Computed values

Q: What does rev-vdW-DF2 give for triclinic Zn5HgSe6 (No. 1) (remark: doubtful)?
A: The hole mass (harmonic mean over directions) is 0.449 m_e.

Task: estimate the r2SCAN+D4 result for monoclinic Rb2CdZn2O4 (No. 12) (remark: doubtful).
Answer: hole mass (harmonic mean over directions) 1.699 m_e

Q: What does SG4 give for monoclinic Ba2Cu2O3 (No. 12) (remark: doubtful)?
A: The hole mass (harmonic mean over directions) is 3.691 m_e.

Q: What does vdW-DF2 give for Be2MgZnGe4N8 (Pm)?
A: The hole mass (harmonic mean over directions) is 0.880 m_e.

Task: estimate the HLE17 result for monoclinic ordered Al4P2.5As0.5Bi (No. 6).
Answer: hole mass (harmonic mean over directions) 0.277 m_e

Task: estimate the vdW-DF-C09 result for trigonal LiBaAlF6 (No. 149) (remark: doubtful).
Answer: hole mass (harmonic mean over directions) 3.412 m_e

Task: estimate the DFT (r2SCAN) result for tetragonal BeZnSn2As4 (No. 82).
Answer: hole mass (harmonic mean over directions) 0.128 m_e

Task: estimate the DFT-PBEsol result for monoclinic K3Ag2AuAs2 (No. 12).
Answer: hole mass (harmonic mean over directions) 0.395 m_e, shear modulus (Hill average) 12.04 GPa, Young's modulus (Hill average) 31.48 GPa, highest zone-centre vibration of the computed cell 239.2 cm⁻¹, energy of mixing from K3Au3As2 and K3Ag3As2 in the R-3m structure -6.960 meV/atom and Poisson's ratio (Hill average) 0.307